Calculated properties

Crystal	System	Theory	Remark	Result
a-Al2O3 with a surface OH coverage of 7.2 per nm²	reaction O-H* + AlMe3 → O-AlMe2* + CH4 (AlMe3 = trimethylaluminium) at a full inhibitor layer of (dimethylamino)trimethylsilane (bound by SiMe3(NMe2) + H* → SiC3H9* + C2H7N; 2.7 per nm²), slab cell with a surface area of 1.11 nm²	optB88-vdW//r2SCAN+rVV10	not checked against measurements; one patch of a glass that a learned potential made; the slab has a lower form	transition-state energy (relative to the separated reactants) -0.37 eV; activation barrier (from the adsorbed state) 0.53 eV; shift of the transition-state energy by the inhibitor (inhibited less uninhibited surface, each at its best site) 1.11 eV; reaction energy (from the separated reactants to the adsorbed products) -2.49 eV; reaction energy (from the separated reactants to the separated products) -2.27 eV
a-TiO2 with a surface OH coverage of 4.1 per nm²	reaction O-[C3H9Si]* + MoCl5 → O-MoCl4* + [C3H9Si]Cl at a full inhibitor layer of (dimethylamino)trimethylsilane (bound by SiMe3(NMe2) + H* → SiC3H9* + C2H7N; 3.4 per nm²), less one molecule per cell,, slab cell with a surface area of 1.46 nm²	r2SCAN+rVV10	not checked against measurements; one patch of a glass that a learned potential made; the separated products may be too high	reaction energy (from the separated reactants to the separated products) -1.22 eV
H interstitial near the amorphous HfO2/amorphous InGa3Zn2O8 interface	4.9 Å deep in the amorphous InGa3Zn2O8 measured from interface #1, number of bonds: 1 to O for charge +1 e, 1 to Ga and 1 to Zn for charge -1 e	DFT-HSE06	one site in one model; one charge is only metastable; a charge may be bound only by the small cell; its depth differs with its charge; this method missed its lab check	transition level above valence band of amorphous InGa3Zn2O8 (+1/0) 6.06 eV; transition level below conduction band of amorphous InGa3Zn2O8 (+1/0) -3.20 eV; transition level above valence band of amorphous HfO2 (+1/0) 5.65 eV; transition level below conduction band of amorphous HfO2 (+1/0) -0.10 eV
dissociative electron attachment to gas-phase SnH2I yielding H⁻ and SnHI	-	r2SCAN-D4//ωB97X-D3(BJ)	not checked against measurements	thermochemical threshold energy at 0 K 1.03 eV
the fcc Rh(111) / 4 atomic planes of Mo2N (fcc metal with ordered N in half of its octahedral holes)(001) / fcc Rh(111) junction	listed from the bottom up, matched at 15:5:15 surface cells, strained by up to 2.5%, each crystal's close-packed rows turned from the last one's by 4° then 4°, the two leads twinned	DFT-r2SCAN	an idealized interface	net Bader charge per area of the lower Rh -2.5 e/nm²; net Bader charge per area of the Mo2N 5.1 e/nm²; net Bader charge per area of the upper Rh -2.5 e/nm²
low-density amorphous InGaZnO4 (4.75 g/cm³)	Zn atom (with a share of the trapped electrons; neighbours O at 1.99, 2.00 and 2.04 Å; nearest metal Zn at 2.35 Å; 2.98 Å from the defect) at an O vacancy holding one H (charge -1; as H on metal; the missing O was bonded to 1 In, 2 Ga and 1 Zn; nearest metals Ga at 1.9 Å, Ga at 2.2 Å, In at 2.3 Å, Ga at 2.9 Å and Zn at 3.0 Å)	r2SCAN ΔSCF	not checked against measurements; a learned potential made the glass; metals trap two of the electrons, and in HSE06 such forms are almost never as stable as charge +1; without the cell's charged background, about 0.2 eV higher per unit of positive charge	core-level Zn 2p binding-energy shift (relative to its element's mean in the defect-free film) -0.19 eV
gas-phase reaction PdCp(allyl) → PdCp + allyl	-	PBE0-D3(BJ)	-	shortest Pd-C distance to the leaving ligand in the reactant 2.066 Å; longest Pd-C distance to the leaving ligand in the reactant 2.117 Å; total Wiberg-Mayer bond order to the leaving ligand 1.34; Bader charge on the leaving ligand in the reactant -0.06 e; electronic dissociation energy to unrelaxed fragments 358 kJ/mol
interstitial Cl in a stack of monoclinic ZrO2(010) between TiN(001) electrodes with 5.5 more O per nm²	2.3 Å from the electrode's outer plane at interface 1, 9.2×10¹³ per cm²	DFT-HSE06	one site in one model; not checked against measurements	formation energy at the electrode's Fermi level (against Cl2 molecules) 0.44 eV